| compound | space group | case | functional | C44 [GPa] | ν (Hill average) | longitudinal wave speed c$_L$ in a polycrystal [km s⁻¹] | polycrystalline transverse sound velocity [km s⁻¹] | Θ$_D$ (elastic) [K] |
|---|---|---|---|---|---|---|---|---|
| MgCd2ZnS4 | P-42m | on the lattice of MgCd2ZnSe4 | PET-MAD-S 1.6 (machine-learned potential) | 29.09 | 0.223 | 4.218 | 2.517 | 278.1 |